Computed values

## Li2AuSb (lithium gold antimonide) (space group F-43m, no. 216), crystal structure from r2SCAN
r2SCAN + spin-orbit coupling + Boltzmann transport with a constant relaxation time results
remark: the same calculation in r2SCAN missed its lab check on Hall coefficients for a constant mean free path; the lattice has imaginary phonons at 295 K in one or more functionals
ordinary Hall effect (OHE) coefficient at 295 K (weak field, negative for electrons): -73.4 ×10⁻¹⁰ m³/C

## low quartz (silica), (C(Si)–Al(Si)) defect complex, charge -1, C1 symmetry, local vibrational mode: the 5th highest of 5, in a phonon gap
DFT (r2SCAN) results
remark: its lab check passed, but had no case like this
harmonic isotope shift ν(¹³C) − ν(¹²C) for substitution of the defect C atom: -24.4 1/cm

## H interstitial defect in a low-density amorphous InGaZnO4 network (5.24 g cm⁻³), Fermi energy at EC, chemical potential set by ½H2
DD-PBE0 results
remark: a learned potential made the glass; not checked against measurements
std. dev. over samples of E_f at the most stable site, charge +1: 0.17 eV
standard deviation among samples of the energy of formation at the energetically most favourable site for charge -1, considering only hydridic H at charge -1: 0.23 eV

## adsorbate-free Si(100) with buckled Si-Si dimers in a p(2×2) arrangement, F atom (bonded to Si; one of 2 alike) of intact adsorbed SiF2, at a coverage of 0.85/nm²
PBEsol ΔSCF on r2SCAN+rVV10 geometries results
remark: not checked against measurements
F 1s XPS chemical shift referenced to the F atom bonded to Si in the free SiF2 molecule: -2.30 eV

## ruthenium (0001) surface, bare before adsorption, with 5.3 × 10¹⁴ H atoms/cm² adsorbed, removal of one surface atom as Ru(g), in-plane supercell area: 0.76 nm2
rev-vdW-DF2//r2SCAN+rVV10 results
remark: not checked against measurements; an upper bound
energy cost of removal at the easiest site found, with any ligands abstracted from the surface: 8.54 eV

## molybdenum (100) surface, bare before adsorption, with 30.3 × 10¹⁴ F atoms/cm² adsorbed, reaction F(g) → F(surface), in-plane supercell area: 0.79 nm2
RPBE//r2SCAN+rVV10 results
remark: r2SCAN+rVV10 missed its lab check; a rebuilt layer, which a real surface needn't reach; its electronic state is in doubt; r2SCAN+rVV10's magnetism here may be an artefact
coverage-averaged reaction energy, 0 → this coverage: -4.18 eV

## baddeleyite-type hafnium oxide, (H(i)–N(O)) defect complex, on O bonded to 4 Hf at 2.20 Å on average, magnetization 1 μB per cell at charge -1 and 0 μB per cell at charge -2, not the lowest-energy form at charge -1
HISS + one-dimensional multiphonon theory with HSE06 coupling results
remark: one charge is never the lowest (negative U); the pair isn't bound at some charges; one vibration describes it poorly; the host also self-traps holes; from an extrapolated curve; other routes probably dominate; near or past the s-wave limit, so it only shows fast capture; such values missed their lab check badly, and real capture can be far faster
direct nonradiative multiphonon hole capture cross section at T = 300 K, initial charge state -2: 1.2e-18 cm²

## amorphous Si3N4 with 4.3 NH2 and 4.3 NH per 100 Å² of surface, reaction N-H* + AlMe2(OiPr) → N-AlMe2* + iPrOH (AlMe2(OiPr) = isopropoxodimethylaluminium), 1.16 nm² periodic slab model
rev-vdW-DF2//r2SCAN+rVV10 results
remark: not checked against measurements; its edge-sharing tetrahedra may be unusually reactive; one patch of a glass that a learned potential made; the slab has a lower form
energy change of reaction from isolated reactants to adsorbed products: -1.45 eV
ΔE, separated reactants → separated products: -0.60 eV
gaseous product desorption energy: 0.84 eV

## a-In–Ga–Zn–O with cation ratio In:Ga:Zn = 4:1:1, In atom (bonded to 6 O; 3.13 Å from the defect) at interstitial H (charge +1; as a hydroxyl; nearest metals In at 2.7 Å, In at 2.7 Å, In at 2.8 Å, In at 3.0 Å and In at 3.1 Å)
DFT (r2SCAN) results
remark: not checked against measurements; a learned potential made the glass; the structure isn't a minimum in HSE06; includes a lasting rearrangement of the glass; without the cell's charged background, about 0.2 eV higher per unit of positive charge; with the core hole its sign may differ
initial-state In 1s core-level binding energy shift relative to the In average in the defect-free film: 0.13 eV
initial-state indium 1s core-electron binding energy minus that of the same atom without the defect: -0.02 eV

## bare Cu(111) surface, C atom (bonded to 2 H and 2 C; one of 2 alike) of intact adsorbed BuNH2, at a coverage of 1.14/nm²
PBEsol ΔSCF on r2SCAN+rVV10 geometries results
remark: not checked against measurements; the hole is probably overscreened in this small cell
core-level C 1s binding-energy shift (relative to C bonded to 2 H and 2 C in gaseous BuNH2, 1.52 and 1.52 Å from its heavy neighbours, after adding the adsorbate-free surface's work function): -0.68 eV

## alpha-alumina, Au(Al) center, q = +2
DFT (r2SCAN) results
Au–O distance to the 3 nearest O neighbors: 1.98 angstrom
force constant k of the Au–O stretch (3 nearest O atoms): 17.6 eV/Å²
d(Au–O) for the 4th–6th nearest O atoms: 2.00 angstrom
Au–O stretching force constant for the 4th to 6th nearest O atoms: 15.2 eV/Å²

## aluminum nitride, Sn(Al) center, defects of charge +1, no scattering by free electrons or holes, mean over crystal directions
PBEsol (partly with r2SCAN force constants) + T-matrix and Boltzmann transport results
remark: the same calculation in r2SCAN missed its lab check on dopants that give free carriers; the defect's scattering is probably a little low
lattice thermal conductivity (LTC) with 1 × 10^17 defects/cm^3 at T = 300 K: 311 W/m·K
lattice thermal conductivity κL (300 K, 1e18 defects/cm³): 299 W/m·K
phonon thermal conductivity at 300 K and a defect density of 1 × 10¹⁹ cm⁻³: 241 W/m·K
300 K lattice thermal conductivity at a defect density of 1E20 cm-3: 125 W/m·K
lattice thermal conductivity κL (300 K, 1e21 defects/cm³): 37.9 W/m·K

## the aqueous oxidation of the Si-Si bond of Si(OH)F-Si on an edge of a ten-atom cage cut from silicon and capped with H, as on a (100) face (a cluster model of silicon) by H2O2, 3 further explicit waters, etchant at 1 mol/L, multistep oxidation
LC-ωPBE-D3(BJ)/SMD//B3LYP-D4 results
remark: this method missed its lab check; the change with temperature is unreliable
per-bond log10 TST rate (rate in s⁻¹) for 1 M etchant at T = 80 °C: -1.9

## amorphous In-Zn-O with In:Zn = 1:2, Zn atom (bonded to 4 O; 2.44 Å from the defect) at an O vacancy holding two H (charge +2; as one H on metal and a hydroxyl; the missing O was bonded to 2 In and 2 Zn; nearest metals Zn at 2.0 Å, In at 2.1 Å, In at 2.6 Å, Zn at 3.0 Å and Zn at 3.0 Å)
DFT (r2SCAN) results
remark: not checked against measurements; a learned potential made the glass; without the cell's charged background, about 0.2 eV higher per unit of positive charge; with the core hole its sign may differ
initial-state Zn 1s core-level binding energy shift relative to the Zn average in the defect-free film: 0.58 eV
initial-state zinc 1s core-electron binding energy minus that of the same atom without the defect: 0.12 eV

## host O atom near the interface of a-Al2O3 on a-InGaZnO4, 1.6 Å into the amorphous InGaZnO4 from interface 2, total charge +1, reaction: O-H → H on another O, sought towards the channel's middle
HISS results
remark: one path at one site in one model; an end point may not be fully relaxed; may include a change elsewhere in the stack; the reactants have a lower arrangement; not checked against measurements
forward reaction barrier: 0.12 eV

## gaseous Ru(CO)(PF3)⁻, doublet, anion of: carbonyl(trifluorophosphine)ruthenium
ωB97X-D3(BJ) results
ruthenium–carbon distance: 1.844 angstrom
ruthenium–phosphorus distance: 2.094 angstrom
∠C–Ru–P: 116 degrees